An In atom (bonded to 5 O; to 6 O without the defect; 2.64 Å from the defect) at an O vacancy (charge +2; the missing O was bonded to 2 In, 1 Ga and 1 Zn; nearest metals Ga at 2.2 Å, In at 2.3 Å, In at 2.6 Å, Zn at 3.7 Å and Zn at 3.7 Å) in amorphous InGaZnO4 of low density (5.53 g/cm³) was studied in LAK on r2SCAN geometries (remark: such values missed their lab check, which had only other elements; a learned potential made the glass; includes a lasting rearrangement of the glass), where its quadrupole coupling constant C_Q of ¹¹⁵In equals -154 MHz.